Computed values

C1 Si1 [F-43m, #216], compression ∥ [111], all other σ$_{ij}$ = 0 / HSE06 on r2SCAN geometries (remark: not checked against measurements) / estimated ideal compressive strength σ$_c$ (stress at the r2SCAN peak strain) 139.9 GPa